When P substituting for C (next to 3 Ta and 3 Ti) in TaTi2C3 [P-3m1] (1 in 12) is calculated with HISS, the density of states within about 0.4 eV of the Fermi level is 0.182 states/eV per atom.
When TiVN [Cmmm] is calculated with r2SCAN, the density of states within about 0.4 eV of the Fermi level is 0.703 states/eV per atom and the energy of mixing from Ti2N and V2N in the P42/mnm structure is -0.747 meV/atom.
When PdNi2Au3Sn6 [P-3m1] is calculated with PBEsol, the density of states within about 0.4 eV of the Fermi level is 0.424 states/eV per atom, the shear modulus (Hill average) is 34.72 GPa, the Young's modulus (Hill average) is 94.32 GPa, the elastic constant C11 is 142.5 GPa, the elastic constant C12 is 98.90 GPa and the elastic constant C13 is 86.05 GPa.
We ran LDA on ZrPt3Se5Te3 [P3m1] and found that its density of states within about 0.4 eV of the Fermi level is 0.357 states/eV per atom.
When a Be-for-Fe substitution in Fe2O3 [R-3c] (dopant: Be, 25%) is calculated with r2SCAN, the density of states within about 0.4 eV of the Fermi level is 0.306 states/eV per atom, the spin polarisation near the Fermi level is -99.55 %, the net spin moment of the cell is 8 μB and the largest spin moment on one atom is 3.975 μB.
When a neutral Ni antisite on the Nb site in NbNi2 [I4/mmm] (cell size N_atoms = 27) is calculated with HSE06, the density of states within about 0.4 eV of the Fermi level is 0.438 states/eV per atom.
We ran PBEsol+SOC on Mn substituting for Ni in MgNi2 [Fd-3m] (1 in 16) and found that its density of states within about 0.4 eV of the Fermi level is 0.866 states/eV per atom, its largest spin moment on one atom is 2.773 μB and its largest orbital moment on one atom, in size is 0.016 μB.
We ran LDA on Zn substituting for Hg in Pd5HgP [P4/mmm] (1 in 4) and found that its density of states within about 0.4 eV of the Fermi level is 0.421 states/eV per atom.
We ran r2SCAN+D3(BJ)-ATM on a neutral vacant Ca site in Ca2Rh3Zn [R-3m] (cell size N_atoms = 24) and found that its density of states within about 0.4 eV of the Fermi level is 0.908 states/eV per atom.
When Ta2WN3 [P3] is calculated with r2SCAN+SOC, the density of states within about 0.4 eV of the Fermi level is 0.355 states/eV per atom.
When ScCo2In [P4/mmm] is calculated with r2SCAN, the density of states within about 0.4 eV of the Fermi level is 0.438 states/eV per atom.
We ran LDA on ordered Pt3Ge1.5Si0.5 [C2/m] and found that its density of states within about 0.4 eV of the Fermi level is 0.365 states/eV per atom.